Computed values

Ba₂CoAgC (space group P4/mmm, tetragonal), at 3 GPa
functional: DFT-HSE06
calculated band gap: 0.0 eV

Zr₂SnS₂Se₄ (space group P3m1, trigonal), +1.2% uniaxial strain along [11-20]
functional: DFT (LDA)
calculated band gap: 0.0 eV

CdTiTeO₆ (space group P312, trigonal)
functional: MS0
calculated band gap: 2.5 eV

MgCd2STe2 (space group C2)
functional: DFT-PBEsol
calculated band gap: 0.4 eV